Calculations on silicon on the carbon site (SiC) in 4H-carborundum (4H polytype, charge 0, C3v symmetry, local vibrational mode: the 2nd highest of 2, 2-fold degenerate, in a phonon gap) with r2SCAN (remark: its lab check passed, but had no case like this) yield a harmonic wavenumber of 675 cm-1 and a harmonic wavenumber (³⁰Si in place of ²⁸Si at the defect's Si) of 665 cm-1.